Compound  Space group  Case  Theory  Remark  Result
SiO2/Si(001) system with nitrogen incorporation  -  Si atom (bonded to 3 O at 1.61 to 1.62 Å and 1 S at 2.10 Å; bonded to the added S; 1.7 Å into the amorphous SiO2 from the interface) at an N dangling bond (backed by two Si) with S in place of the N (charge 0; 2.1 Å into the amorphous SiO2 from the interface) in a stack  PBEsol ΔSCF on HSE06 geometries  atoms' shifts narrowly missed their lab check; one small model of the interface; the frozen core made Si's shifts 12% too large in test molecules; includes this model's interface dipole  Si 2p BE shift (zero at the mean line inside defect-free Si) 3.15 eV; initial-state component of the Si 2p binding-energy shift, referenced to the average peak position inside the pristine silicon 1.57 eV; final-state shift ΔE_FS(Si 2p) from the mean line inside defect-free Si 1.58 eV
the reaction AlH(Me-amd)* → Al(Me-amd)* + H* on Rh(111)  -  Me-amd: N,N'-dimethylacetamidinate  harmonic transition-state theory on optB88-vdW//rev-vdW-DF2  the same calculation in rev-vdW-DF2 missed its lab check on barriers  log₁₀ of the forward rate constant k_f (s⁻¹) at 200 °C 12.9; log₁₀ of the forward rate constant k_f (s⁻¹) at 300 °C 13.0; log₁₀ of the forward rate constant k_f (s⁻¹) at 400 °C 13.1; 300 °C reverse rate constant per site at unit coverages, log10(k/s⁻¹) 13.1
ZrO2 in space group Pca2₁ (No. 29)  -  in-plane lattice fixed to the polar phase's (001) plane at 0% biaxial strain, most stable orientation of this phase  r²SCAN  not checked against measurements  energy difference from the polar Pca2_1 film, E − E_film(Pca2_1) 0.0 meV per formula unit
fragmentation of adsorbed Si2H6 into adsorbed SiH3SiH2 and one hydrogen adatom on the Si-terminated (111) face of C54 TiSi2 precovered with chlorine at an areal density of 10.3 atoms/nm²  -  lateral cell area: 1.36 nm²  harmonic transition-state theory on RPBE//rev-vdW-DF2  the surface itself rearranges; the layer rearranges into a lower form than its reference; an adsorbed state may be short-lived; the layer rearranges into a higher form than its reference, and a lower one may exist; the layer has a lower arrangement that the search missed; the barrier may be too high, as the path starts above the reactants' lowest state; counts from the reactant's rearranged layer; the top may be too high, as its layer is in a higher form than the reactant's; may include a further rebuilding of the surface  300 °C reverse rate constant per site at unit coverages, log10(k/s⁻¹) -3.3
cubic silicon (Si)  Fd-3m  He_i at the (111) ESF, net charge 0 e  r2SCAN (VASP)  -  Bader partial charge of helium at the most energetically favourable position within or adjacent to the fault -0.1 e; minimum He–Si separation for the most stable site at or adjacent to the fault 2.552 Å; helium Bader net charge away from the fault (bulk-like site) -0.1 e; minimum He–Si distance far from the fault plane 2.402 Å; defect relaxation volume away from the fault, in the bulk-like region 4.2 Å^3
Li2AuIn  F-43m  -  r²SCAN  not checked against measurements  PDOS_Li-s(E_F)/ΣPDOS(E_F) 6 %; Li-p fraction of the projected DOS at the Fermi energy 5 %; PDOS_Au-s(E_F)/ΣPDOS(E_F) 4 %; Au-p fraction of the projected DOS at the Fermi energy 6 %; Au d contribution to the projected density of states at the Fermi level 8 %; PDOS_In-s(E_F)/ΣPDOS(E_F) 5 %
Mo (110), bare  -  H2 adsorbed on a full inhibitor layer of benzenethiol (bound by PhSH → C6H5* + S* + ½ H2; 2.0 per nm²), slab cell with a surface area of 1.54 nm²  transition-state theory on rev-vdW-DF2//r2SCAN+rVV10  r2SCAN+rVV10 missed its lab check on layers' densities and losses  base-10 logarithm of the rate constant for desorption of the intact molecule in s⁻¹ at 150 °C 12.9; base-10 logarithm of the rate constant for desorption of the intact molecule in s⁻¹ at 250 °C 12.9; base-10 logarithm of the rate constant for desorption of the intact molecule in s⁻¹ at 350 °C 12.8; base-10 logarithm of the rate constant for desorption of the intact molecule in s⁻¹ at 450 °C 12.8
the reaction O2* → 2 O* on Ru(0001) precovered with 1.9 (EtCp) per nm²  -  1.59 nm² cell  rev-vdW-DF2  this method missed its lab check on clean surfaces' barriers; an adsorbed state may be short-lived; no saddle, as the path falls straight to the products; the top lies below the separated reactants or products  peak energy of the proposed reaction pathway with respect to the adsorbed reactant -0.02 eV
β-Ga2O3  C2/m  vacancy of O next to a vacancy of O, charge 0, on the O site with 3 Ga at 1.84 to 1.94 Å, atom: Ga with 5 O at 1.89 to 2.03 Å, 2.1 Å from the defect  PBEsol ΔSCF on r2SCAN geometries  such values missed their lab check, which had only other elements  Ga 2p core-level shift relative to the same site in the perfect crystal 0.15 eV; Ga 2p core-level binding energy shift relative to the average over Ga sites in the perfect crystal 0.09 eV
bixbyite indium(III) oxide  -  S substitutional on O, N↑ − N↓ equivalent to 0 μB at q = +4 and 1 μB at q = +3, higher-lying local minimum at q = +4  HSE  the same atoms are lower as another defect; one charge is never the lowest (negative U); one vibration describes it poorly; the host also self-traps holes; from an extrapolated curve; such barriers missed their lab check, and real ones can be far lower  E_b (Marcus), hole capture, q = +3 0.36 eV
W (110), bare  -  reaction Hf(NEtMe)4 → C12H31HfN4* + H* (by C-H scission; Hf(NEtMe)4 = tetrakis(ethylmethylamido)hafnium) at a full inhibitor layer of acetylacetone (enol) (bound by Hacac → C5H7O2* + ½ H2; 2.7 per nm²), slab cell with a surface area of 1.48 nm²  r2SCAN+rVV10  not checked against measurements; a product has no bond to the surface, and might desorb  reaction energy to the adsorbed products, relative to the separated reactants -0.13 eV
4H-SiC(0001), with one OH on each top Si atom  -  RuO4 adsorbed, 0.98 nm² cell  HSE06-D3(BJ)//r2SCAN+rVV10  not checked against measurements; an electron probably moves on adsorption; on the hexagonally stacked one of this polytype's two terraces  molecular E_ads, negative for exothermic adsorption -0.40 eV